tetragonal W₂La₃N₆ (I4/mmm, No. 139), (101) slab, slab thickness = 7.8 Å by DFT-HSE06 => theoretical band-gap energy 0.0 eV